Simulation summary

At the ωB97X-D3(BJ) level, gaseous CF3OCHF2⁺ (doublet, cation of: difluoromethyl trifluoromethyl ether) (remark: the ion is at best metastable) shows a least positive Hirshfeld charge at a single F center of 0.01 e, a maximum Hirshfeld partial charge among the F atoms of 0.03 e, a total Hirshfeld charge of the CH moiety of 0.44 e, a stockholder (Hirshfeld) charge on O of 0.08 e, a Hirshfeld partial charge on the carbon bearing no hydrogen of 0.37 e and a lowest Hirshfeld atomic spin density among the F atoms of 0.02.
According to ωB97X-D3(BJ), gaseous C2F3Cl (name: chlorotrifluoroethylene) has a least positive Hirshfeld charge at a single F center of -0.06 e, a maximum Hirshfeld partial charge among the F atoms of -0.04 e, a least positive Hirshfeld charge at a single C center of 0.01 e, a maximum Hirshfeld partial charge among the C atoms of 0.11 e and a stockholder (Hirshfeld) charge on Cl of 0.03 e.
At the ωB97X-D3(BJ) level, gaseous c-C4H2F6⁺ (doublet, rearranged, cation of: 1,1,2,2,3,3-hexafluorocyclobutane) shows a least positive Hirshfeld charge at a single F center of -0.02 e, a maximum Hirshfeld partial charge among the F atoms of 0.05 e, a lowest Hirshfeld atomic spin density among the F atoms of 0.01 and a maximum Hirshfeld net spin (α − β) at any one fluorine centre of 0.08.
According to ωB97X-D3(BJ), gaseous c-C4HF7 (name: heptafluorocyclobutane) has a least positive Hirshfeld charge at a single F center of -0.07 e, a maximum Hirshfeld partial charge among the F atoms of -0.06 e, a Hirshfeld charge on each C atom that bears no H of 0.11 e and a total Hirshfeld charge of the CH moiety of 0.10 e.
According to ωB97X-D3(BJ), gaseous CF3CH2CF3⁻ (doublet, rearranged, anion of: 1,1,1,3,3,3-hexafluoropropane) (remark: the ion is at best metastable) has a least positive Hirshfeld charge at a single F center of -0.36 e, a maximum Hirshfeld partial charge among the F atoms of -0.12 e, a lowest Hirshfeld atomic spin density among the F atoms of 0.00 and a maximum Hirshfeld net spin (α − β) at any one fluorine centre of 0.10.
At the ωB97X-D3(BJ) level, gaseous C2F3Cl⁺ (doublet, cation of: chlorotrifluoroethylene) shows a least positive Hirshfeld charge at a single F center of 0.06 e, a maximum Hirshfeld partial charge among the F atoms of 0.08 e, a least positive Hirshfeld charge at a single C center of 0.17 e, a maximum Hirshfeld partial charge among the C atoms of 0.30 e, a stockholder (Hirshfeld) charge on Cl of 0.29 e and a lowest Hirshfeld atomic spin density among the F atoms of 0.08.
At the ωB97X-D3(BJ) level, gaseous c-C4H2F6 (name: 1,1,2,2,3,3-hexafluorocyclobutane) shows a least positive Hirshfeld charge at a single F center of -0.07 e, a maximum Hirshfeld partial charge among the F atoms of -0.06 e, a lowest charge from Hirshfeld population analysis on any C site without bonds to H of 0.11 e, a max q_Hirshfeld(C not bonded to H) of 0.12 e and a total Hirshfeld charge of the CH2 moiety of 0.06 e.
According to ωB97X-D3(BJ), gaseous CF3CF2CHF2⁺ (doublet, cation of: 1,1,1,2,2,3,3-heptafluoropropane) has a least positive Hirshfeld charge at a single F center of -0.03 e, a maximum Hirshfeld partial charge among the F atoms of 0.06 e, a total Hirshfeld charge of the CH moiety of 0.40 e, a lowest charge from Hirshfeld population analysis on any C site without bonds to H of 0.20 e, a max q_Hirshfeld(C not bonded to H) of 0.24 e and a lowest Hirshfeld atomic spin density among the F atoms of 0.00.
At the ωB97X-D3(BJ) level, gaseous CF3COF⁺ (doublet, cation of: trifluoroacetyl fluoride) shows a least positive Hirshfeld charge at a single F center of 0.06 e, a maximum Hirshfeld partial charge among the F atoms of 0.11 e, a Hirshfeld charge q(C) per atom of 0.35 e, a stockholder (Hirshfeld) charge on O of 0.02 e, a lowest Hirshfeld atomic spin density among the F atoms of 0.06 and a maximum Hirshfeld net spin (α − β) at any one fluorine centre of 0.09.